Computed values

r2SCAN+rVV10 gives BaAuP (Cmcm) a formation energy from the elements of -0.99 eV atom⁻¹.
r2SCAN+rVV10 gives monoclinic Sr3InO (C2/m, No. 12) a formation energy from the elements of -1.37 eV atom⁻¹.